La2Rh in R-3m was studied in SevenNet-0 (machine-learned potential), where its formation energy from the elements equals -0.6 eV per atom.